{"compound": "Zr7Pd16TlGa8", "space_group": "Fm-3m", "method": "DFT-PBEsol", "G [GPa]": 10, "Young's modulus of elasticity [GPa]": 31}
{"compound": "RhAl31Sb8As24", "space_group": "R3m", "method": "r²SCAN+rVV10", "B0 [GPa]": 71}
{"compound": "Y2Co2Al", "space_group": "Immm", "method": "r²SCAN+rVV10", "B0 [GPa]": 86}
{"compound": "Ga4GeSb2Te", "space_group": "I-42m", "system": "(102) surface", "method": "DFT (r2SCAN)", "surface formation energy [J m-2]": 0.6}
{"compound": "Zr5Pb3S(11-22)", "space_group": "P6_3/mcm", "method": "the study of adsorption in HSE06 (starting from r²SCAN's structures)", "HSE06-calculated hydrogen adsorption energy ΔE_H [eV]": -1.19}
{"compound": "Mg3WN4", "space_group": "Pmn2_1", "method": "hybrid DFT (HSE06)", "magnetic moment [μB per atom]": 0.0}
{"compound": "weberite-type Y3TaO7(011)", "space_group": "C222_1", "method": "HSE06, as a correction to r²SCAN+rVV10", "ionization energy I from DFT-HSE06 [eV]": 7.23, "EA (HSE06) [eV]": 2.05}
{"compound": "Mg7HgZn8Si16As32", "space_group": "I-4", "method": "r²SCANh", "calculated band gap with SOC [eV]": 1.85, "ρ_calc [g/cc]": 4.34, "energy relative to the most stable decomposition products [meV/atom]": 14}
{"compound": "Ta3Al2N", "space_group": "P4132", "method": "r²SCAN+rVV10", "B0 [GPa]": 231}
{"compound": "SmNi2Sn2", "space_group": "P4/nmm", "system": "(211) surface, no spin", "method": "DFT (r2SCAN)", "E_vac − EF [eV]": 4.0}
{"compound": "Pd13Zn3(102)", "space_group": "I4/mmm", "method": "DFT (r2SCAN)", "remark": "on (102), next to Pd", "activation barrier Ea for H2S(ads) dissociation calculated with the r2SCAN functional [eV]": 0.10, "energy of the H2S dissociation transition state with the r2SCAN functional [eV]": -0.757, "DFT-r2SCAN energy of side-by-side H2S dissociation products [eV]": -1.70}
{"compound": "BaNd2S4", "space_group": "Pnma", "method": "hybrid DFT (HSE06)", "remark": "4f levels left out", "calculated band gap [eV]": 2.5}
{"compound": "WCo", "space_group": "P63/mmc", "system": "(10-10) surface", "method": "RPBE", "ΔE_ads of undissociated N2 at the RPBE level [eV]": -0.79}
{"compound": "Sr2Au6Si3", "space_group": "P-62m", "method": "DFT (r2SCAN)", "remark": "with most of the surface rearranged", "elongation of the equilibrium morphology": 1.13, "flatness of the equilibrium crystal shape": 1, "percentage of total facet area from the dominant form in the equilibrium morphology [%]": 55, "area-weighted mean surface energy from the Wulff construction [J m-2]": 0.84, "energy of formation of a 5 nm nanocrystal [eV atom⁻¹]": -0.381, "Wulff shape sphericity Ψ": 0.95}
{"compound": "VSe5", "space_group": "Cmcm", "method": "r²SCAN+D4", "ρ_calc [g/cc]": 5.13, "energy relative to the most stable decomposition products [meV/atom]": 18, "N(EF) [per eV per atom]": 0.02}
{"compound": "Co6Pd5", "space_group": "P-1", "method": "DFT (r2SCAN)", "B0 [GPa]": 177}